First-principles data

monoclinic GeS [P21/m], substitutional arsenic impurity at the germanium site, defect formation energy minimized over growth conditions; r²SCAN+rVV10 with HSE06 band edges (remark: The perfect crystal gains by a distortion that a defect or a carrier set off in another calculation, so it is probably unstable at 0 K, and these numbers are for the undistorted form); formation energy for EF in the middle of the band gap: 1.10 eV
tetragonal InBa2O3F [P4/nmm], vacancy on the oxygen sublattice, Wyckoff 4f, x = 0.75, y = 0.25, z = 0.26, most favourable chemical potentials for this defect; r²SCAN with HSE06 band edges (remark: further charges may be stable); formation energy for EF in the middle of the band gap: 0.85 eV
tetragonal GaZn2PN4 [I-4], hydrogen interstitial, defect formation energy minimized over growth conditions; r²SCAN with HSE06 band edges; formation energy for EF in the middle of the band gap: 1.68 eV
wurtzite CdSe, substitutional yttrium impurity at the cadmium site, defect formation energy minimized over growth conditions; r²SCAN+rVV10 with HSE06 band edges; formation energy for EF in the middle of the band gap: 0.28 eV
CuIn3P2Te2 [P-4m2], In vacancy, site 1d at 0 0 0.5, in the growth that favours it most; r²SCAN+rVV10 with HSE06 band edges (remark: further charges may be stable); formation energy for EF in the middle of the band gap: 2.90 eV
tetragonal Sn2O5S [P-421c], vacancy on the oxygen sublattice, Wyckoff position 8e (0.16, 0.72, 0.01), at the chemical potential limit most favorable to the defect; r²SCAN with HSE06 band edges (remark: further charges may be stable; From another starting structure this defect rearranged the whole cell, so a lower form exists, its energies are upper limits, and its levels may be wrong); formation energy for EF in the middle of the band gap: 0.95 eV
orthorhombic Pd3Ta2Se8 [Pbam], substitutional molybdenum impurity at the tantalum site, defect formation energy minimized over growth conditions; r²SCAN with HSE06 band edges; formation energy for EF in the middle of the band gap: 0.45 eV
tetragonal PdDy2BaO5 [P4/mbm], antisite palladium on the barium sublattice, defect formation energy minimized over growth conditions; r²SCAN with HSE06 band edges; formation energy for EF in the middle of the band gap: 2.14 eV